DFT results

| Formula | Symmetry | System | Functional | Remark | Result |
|---|---|---|---|---|---|
| Ni₃Al | Pm-3m, #221 | diffusion of interstitial N, under 1 bar of N2, as if the solution stayed dilute and no compound formed | PBEsol + harmonic transition-state theory on rescaled r2SCAN geometries and vibrations | not checked against measurements; run without spin, though r2SCAN would give the crystal moments | common logarithm of the permeability coefficient in atoms per metre per second at 800 °C 9.9 |
| TaN | P-6m2, #187 | diffusion of interstitial I, at rest I takes a site of N and pushes that atom out, in the fastest direction, within the (001) plane, under 1 bar each of HI and H2, as if the solution stayed dilute and no compound formed | r2SCAN + harmonic transition-state theory | not checked against measurements; the small cell strains the interstitial, raising its energy; the small cell strains the saddle, raising its energy; one saddle of the network is mostly a move of host atoms, with an assumed prefactor; a lower path may have been missed | common logarithm of the permeability coefficient in atoms per metre per second at 100 °C -281.8; common logarithm of the permeability coefficient in atoms per metre per second at 400 °C -148.8; common logarithm of the permeability coefficient in atoms per metre per second at 800 °C -87.1 |
| TiAl₃ | I4/mmm, #139 | diffusion of interstitial I, at rest I takes a site of Al and pushes that atom out, in the fastest direction, nearly isotropic, under 1 bar of I2, as if the solution stayed dilute and no compound formed | r2SCAN+rVV10 + harmonic transition-state theory on rescaled r2SCAN geometries and vibrations | not checked against measurements; the lowest interstitial has a host atom off its site, which may take a high barrier to reach; a lower, broken-up form of the interstitial isn't counted; the small cell strains the saddle, raising its energy; one saddle of the network is mostly a move of host atoms, with an assumed prefactor; a lower path may have been missed; reaching this path from the most stable site may cost more | common logarithm of the permeability coefficient in atoms per metre per second at 100 °C -81.5; common logarithm of the permeability coefficient in atoms per metre per second at 400 °C -37.6; common logarithm of the permeability coefficient in atoms per metre per second at 800 °C -17.1 |
| TiC | Fm-3m, #225 | diffusion of interstitial Cl, at rest Cl takes a site of C and pushes that atom out, under 1 bar each of HCl and H2, as if the solution stayed dilute and no compound formed | RPBE + harmonic transition-state theory on rescaled r2SCAN geometries and vibrations | not checked against measurements; the lowest interstitial has a host atom off its site, which may take a high barrier to reach; the small cell strains the saddle, raising its energy; a lower path may have been missed | common logarithm of the permeability coefficient in atoms per metre per second at 100 °C -115.7; common logarithm of the permeability coefficient in atoms per metre per second at 400 °C -55.9; common logarithm of the permeability coefficient in atoms per metre per second at 800 °C -28.1 |
| Ta | P4₂/mnm, #136 | diffusion of interstitial H, no tunneling, in the fastest direction, nearly isotropic, under 1 bar of H2, as if the solution stayed dilute and no compound formed | r2SCAN+rVV10 + harmonic transition-state theory on rescaled r2SCAN geometries and vibrations | the same calculation in r2SCAN missed its lab check on activation energies; beyond the dilute limit, so only a formal value | common logarithm of the permeability coefficient in atoms per metre per second at 100 °C 20.6; common logarithm of the permeability coefficient in atoms per metre per second at 400 °C 19.8; common logarithm of the permeability coefficient in atoms per metre per second at 800 °C 19.4 |
| NiSi₂ | Fm-3m, #225 | diffusion of interstitial N, under 1 bar each of NH3 and H2, as if the solution stayed dilute and no compound formed | r2SCAN+rVV10 + harmonic transition-state theory on rescaled r2SCAN geometries and vibrations | not checked against measurements | common logarithm of the permeability coefficient in atoms per metre per second at 100 °C -8.9; common logarithm of the permeability coefficient in atoms per metre per second at 400 °C 6.2; common logarithm of the permeability coefficient in atoms per metre per second at 800 °C 13.1 |
| MoSi2 | I4/mmm | F migration by the interstitial mechanism, in the fastest direction, within the (001) plane, under 1 bar of F2, as if the solution stayed dilute and no compound formed | PBEsol + harmonic transition-state theory on rescaled r2SCAN geometries and vibrations | not checked against measurements | common logarithm of the permeability coefficient in atoms per metre per second at 100 °C -21.3; common logarithm of the permeability coefficient in atoms per metre per second at 400 °C -3.7; common logarithm of the permeability coefficient in atoms per metre per second at 800 °C 4.6 |
| Ti2N | P42/mnm | Br migration by the interstitial mechanism, in the fastest direction, along [001], under 1 bar of Br2, as if the solution stayed dilute and no compound formed | r2SCAN+rVV10 + harmonic transition-state theory on rescaled r2SCAN geometries and vibrations | not checked against measurements; the small cell strains the saddle, raising its energy; one saddle of the network is mostly a move of host atoms, with an assumed prefactor; rough, as the barrier is comparable to kT | common logarithm of the permeability coefficient in atoms per metre per second at 100 °C -34.2; common logarithm of the permeability coefficient in atoms per metre per second at 400 °C -11.5; common logarithm of the permeability coefficient in atoms per metre per second at 800 °C -0.9 |
| Zr | P63/mmc | B migration by the interstitial mechanism, in the fastest direction, within the (001) plane, under 1 bar each of B2H6 and H2, as if the solution stayed dilute and no compound formed | PBEsol + harmonic transition-state theory on rescaled r2SCAN geometries and vibrations | the same calculation in r2SCAN missed its lab check on diffusivities; beyond the dilute limit, so only a formal value | common logarithm of the permeability coefficient in atoms per metre per second at 100 °C 19.5; common logarithm of the permeability coefficient in atoms per metre per second at 400 °C 23.4; common logarithm of the permeability coefficient in atoms per metre per second at 800 °C 25.3 |
| CoSi | P2₁3, #198 | diffusion of interstitial N, under 1 bar each of NH3 and H2, as if the solution stayed dilute and no compound formed | RPBE + harmonic transition-state theory on rescaled r2SCAN geometries and vibrations | not checked against measurements | common logarithm of the permeability coefficient in atoms per metre per second at 100 °C -37.5; common logarithm of the permeability coefficient in atoms per metre per second at 400 °C -10.4; common logarithm of the permeability coefficient in atoms per metre per second at 800 °C 2.4 |
| TiB2 | P6/mmm | Cl migration by the interstitial mechanism, in the fastest direction, within the (001) plane, under 1 bar each of HCl and H2, as if the solution stayed dilute and no compound formed | RPBE + harmonic transition-state theory on rescaled r2SCAN geometries and vibrations | not checked against measurements; one hop wasn't confirmed by a DFT saddle, so a barrier may be higher | common logarithm of the permeability coefficient in atoms per metre per second at 100 °C -170.4; common logarithm of the permeability coefficient in atoms per metre per second at 400 °C -86.9; common logarithm of the permeability coefficient in atoms per metre per second at 800 °C -48.1 |
| IrSi | Pnma, #62 | diffusion of interstitial S, on the way S takes a site of Si and pushes that atom out, in the fastest direction, along [001], under 1 bar of S2, as if the solution stayed dilute and no compound formed | RPBE + harmonic transition-state theory on rescaled r2SCAN geometries and vibrations | not checked against measurements; one saddle of the network is mostly a move of host atoms, with an assumed prefactor | common logarithm of the permeability coefficient in atoms per metre per second at 100 °C -37.9; common logarithm of the permeability coefficient in atoms per metre per second at 400 °C -13.2; common logarithm of the permeability coefficient in atoms per metre per second at 800 °C -1.8 |
| Nb | Im-3m, #229 | diffusion of interstitial F, under 1 bar of F2, as if the solution stayed dilute and no compound formed | PBEsol + harmonic transition-state theory on rescaled r2SCAN geometries and vibrations | not checked against measurements; beyond the dilute limit, so only a formal value | common logarithm of the permeability coefficient in atoms per metre per second at 100 °C 33.7; common logarithm of the permeability coefficient in atoms per metre per second at 400 °C 26.7; common logarithm of the permeability coefficient in atoms per metre per second at 800 °C 23.5 |
| PtAl2 | Fm-3m | Cl migration by the interstitial mechanism, at rest Cl takes a site of Pt and pushes that atom out, under 1 bar each of HCl and H2, as if the solution stayed dilute and no compound formed | r2SCAN + harmonic transition-state theory | not checked against measurements; the lowest interstitial has a host atom off its site, which may take a high barrier to reach; in the undisturbed crystal it would dissolve less, bind to vacancies much more strongly and perhaps move faster; an unconverged hop may be higher; reaching this path from the most stable site may cost more | common logarithm of the permeability coefficient in atoms per metre per second at 100 °C -31.2; common logarithm of the permeability coefficient in atoms per metre per second at 400 °C -9.3; common logarithm of the permeability coefficient in atoms per metre per second at 800 °C 0.9 |
| Ta₄N₃ | I4/mmm, #139 | diffusion of interstitial H, no tunneling, in the fastest direction, within the (001) plane, under 1 bar of H2, as if the solution stayed dilute and no compound formed | r2SCAN + harmonic transition-state theory | not checked against measurements | common logarithm of the permeability coefficient in atoms per metre per second at 100 °C -20.2; common logarithm of the permeability coefficient in atoms per metre per second at 400 °C -2.4; common logarithm of the permeability coefficient in atoms per metre per second at 800 °C 5.8 |
| Ta₂C | P-3m1, #164 | diffusion of interstitial N, in the fastest direction, within the (001) plane, under 1 bar of N2, as if the solution stayed dilute and no compound formed | r2SCAN + harmonic transition-state theory | not checked against measurements; one saddle of the network is mostly a move of host atoms, with an assumed prefactor; beyond the dilute limit, so only a formal value | common logarithm of the permeability coefficient in atoms per metre per second at 100 °C -0.7; common logarithm of the permeability coefficient in atoms per metre per second at 400 °C 7.5; common logarithm of the permeability coefficient in atoms per metre per second at 800 °C 11.4 |
| Mo₂C | Pbcn, #60 | diffusion of interstitial N, at rest N takes a site of C and pushes that atom out, in the fastest direction, along [001], under 1 bar of N2, as if the solution stayed dilute and no compound formed | RPBE + harmonic transition-state theory on rescaled r2SCAN geometries and vibrations | not checked against measurements; the lowest interstitial has a host atom off its site, which may take a high barrier to reach; in the undisturbed crystal it would dissolve less, bind to vacancies more strongly and perhaps move faster; one saddle of the network is mostly a move of host atoms, with an assumed prefactor; reaching this path from the most stable site may cost more | common logarithm of the permeability coefficient in atoms per metre per second at 100 °C -17.0; common logarithm of the permeability coefficient in atoms per metre per second at 400 °C -1.4; common logarithm of the permeability coefficient in atoms per metre per second at 800 °C 5.8 |
| Pt | Fm-3m | P migration by the interstitial mechanism, under 1 bar each of PH3 and H2, as if the solution stayed dilute and no compound formed | PBEsol + harmonic transition-state theory on rescaled r2SCAN geometries and vibrations | not checked against measurements; run without spin, though r2SCAN would give the crystal moments; the small cell strains the saddle, raising its energy | common logarithm of the permeability coefficient in atoms per metre per second at 100 °C -2.4; common logarithm of the permeability coefficient in atoms per metre per second at 400 °C 8.9; common logarithm of the permeability coefficient in atoms per metre per second at 800 °C 14.3 |
| ZrB₂ | P6/mmm, #191 | diffusion of interstitial F, in the fastest direction, within the (001) plane, under 1 bar of F2, as if the solution stayed dilute and no compound formed | RPBE + harmonic transition-state theory on rescaled r2SCAN geometries and vibrations | not checked against measurements | common logarithm of the permeability coefficient in atoms per metre per second at 100 °C -42.4; common logarithm of the permeability coefficient in atoms per metre per second at 400 °C -15.7; common logarithm of the permeability coefficient in atoms per metre per second at 800 °C -3.2 |
| Ti₅Si₃ | P6₃/mcm, #193 | diffusion of interstitial Cl, in the fastest direction, along [001], under 1 bar each of HCl and H2, as if the solution stayed dilute and no compound formed | PBEsol + harmonic transition-state theory on rescaled r2SCAN geometries and vibrations | not checked against measurements; one saddle of the network is mostly a move of host atoms, with an assumed prefactor; beyond the dilute limit, so only a formal value | common logarithm of the permeability coefficient in atoms per metre per second at 100 °C -9.3; common logarithm of the permeability coefficient in atoms per metre per second at 400 °C 2.1; common logarithm of the permeability coefficient in atoms per metre per second at 800 °C 7.5 |
| Ti₂CN | I4₁/amd, #141 | diffusion of interstitial F, at rest F takes a site of N and pushes that atom out, in the fastest direction, along [001], under 1 bar of F2, as if the solution stayed dilute and no compound formed | r2SCAN+rVV10 + harmonic transition-state theory on rescaled r2SCAN geometries and vibrations | not checked against measurements; the lowest interstitial has a host atom off its site, which may take a high barrier to reach; in the undisturbed crystal it would dissolve less, bind to vacancies much more strongly and perhaps move faster; reaching this path from the most stable site may cost more | common logarithm of the permeability coefficient in atoms per metre per second at 100 °C -25.5; common logarithm of the permeability coefficient in atoms per metre per second at 400 °C -6.2; common logarithm of the permeability coefficient in atoms per metre per second at 800 °C 2.8 |